{"compound": "Si(100)-(2×1) with every dimer capped by one NH2 and one H, the NH2 groups aligned on one side of the row", "system": "surface Si atom (bonded to N and 2 Si, and to O of the adsorbate; 1.6 Å below the adsorbate-free surface's top heavy atom) beside reacted N2O (split into N2 (with no bond to the surface) and O (on Si)), adsorbed at an areal density of 0.85/nm²", "method": "r²SCAN+rVV10", "remark": "other products may be lower", "Si–N bond length [angstrom]": 1.71, "r(Si-Si) [angstrom]": 2.35, "silicon–oxygen bond distance to the adsorbate [angstrom]": 1.66}
{"compound": "amorphous Ga-Zn oxide (Ga:Zn = 1:1)", "system": "Ga atom (bonded to 4 O; 3.55 Å from the defect) at interstitial H (charge -1; as H on metal; nearest metals Zn at 1.6 Å, Zn at 1.7 Å, Ga at 3.2 Å, Ga at 3.2 Å and Ga at 3.5 Å)", "method": "HSE06 on r²SCAN geometries", "remark": "such values missed their lab check; a learned potential made the glass; usually not the lowest form at this charge; includes a lasting rearrangement of the glass", "gallium-71 quadrupolar coupling C_Q [MHz]": -12.0}
{"compound": "6-layer WSe2 slab in AbA CaC AbA BcB AbA BcB registry", "system": "anion positions in capital letters, lowest atomic plane first", "method": "HSE06 on r²SCAN+rVV10 geometries", "remark": "not checked against measurements", "valence band edge Ev at the zone centre relative to the vacuum above the top surface [eV]": -5.258, "fraction of the VBM probability density in layer 1 from the bottom [%]": 1, "fraction of the VBM probability density in layer 2 from the bottom [%]": 8, "fraction of the VBM probability density in layer 3 from the bottom [%]": 25, "fraction of the VBM probability density in layer 4 from the bottom [%]": 38, "fraction of the VBM probability density in layer 5 from the bottom [%]": 23}
{"compound": "reaction SiH3N(CH3)2* → N(CH3)2* + SiH3* on Si-terminated tetragonal WSi2(112) precovered with 4.0 N(CH3)2 per nm²", "system": "lateral cell area: 1.24 nm²", "method": "optB88-vdW//rev-vdW-DF2", "remark": "the same calculation in rev-vdW-DF2 missed its lab check on clean surfaces' barriers; only an estimate, as no saddle converged; it binds differently on the clean surface", "transition-state energy relative to that on the clean surface, both referenced to the gas phase [eV]": 2.01}
{"compound": "*CH3N(CH)CH2CH(CH3)O + *O → *CH3N(C)CH2CH(CH3)O + *OH on Ni(111)", "method": "optB88-vdW//rev-vdW-DF2", "remark": "not checked against measurements", "reaction energy for separately adsorbed reactants and products [eV]": -0.59}
{"compound": "the reaction SiH2I2* → SiHI2* + H* on Si-terminated NbSi2(10-12) precovered with 9.1 Cl per nm²", "system": "1.53 nm² cell", "method": "rev-vdW-DF2", "remark": "the layer has a lower arrangement that the search missed; the surface itself rearranges; counts from the reactant's rearranged layer; the top may be too high, as its layer is in a higher form than the reactant's; the search may have missed a lower arrangement of the layer; may include a further rebuilding of the surface", "stretched Si-H bond length in the TS geometry (bond breaking) [angstrom]": 2.58, "magnitude of the imaginary frequency at the transition state in the rigid-slab approximation [cm^-1]": 293, "net charge on the adsorbate at the saddle point (Bader partitioning) [e]": -0.54, "ΔZPE‡ (forward) [eV]": -0.10}
{"compound": "aqueous Si-Ge scission with F⁻ as the etching species (SiF3-Ge(GeH3)3 cluster for SiGe)", "system": "associative attack at 1 molar etchant, with 3 more water molecules included explicitly", "method": "ωB97M-V/SMD//B3LYP-D4", "remark": "this method missed its lab check; rough, as its top isn't a saddle; ωB97M-V's barriers for Ge and SiGe are far above those from measured etch rates", "contribution of the gas-phase electronic energy to Δ‡G at T = 25 °C [kJ/mol]": -67.8, "continuum solvation contribution to the Gibbs energy of activation at 25 °C [kJ/mol]": 35.5, "ΔZPE‡ at 25 °C [kJ/mol]": 6.4, "thermal enthalpy contribution to the Gibbs free energy of activation at 25 °C [kJ/mol]": 0.1, "entropy term (-TΔS) of the free energy barrier at 25 °C [kJ/mol]": 57.0}
{"compound": "C interstitial defect in the vicinity of the nitrided SiO2/4H-SiC{0001} polar-face interface", "system": "5.4 Å into the 4H-SiC from interface 2, the C face, (000-1), of 4H-SiC against nitrided SiO2, bonded to 1 C + 2 Si at charge +2, bonded to 4 Si at charge -2", "method": "HSE", "remark": "one site in one model; this method missed its lab check", "isotropic C-13 hyperfine parameter of the atom with the largest spin population, charge 0 [MHz]": 18.0}